Cu3 Eu1 Mn4 O12 (Im-3); DFT (r2SCAN); ρ: 6.58 g/cm³; formation energy ΔEcp relative to the most competing phases: -13 meV/atom; crystal binding energy relative to isolated atoms: 4.89 eV/atom; electronic DOS g(EF): 0.42 per eV per atom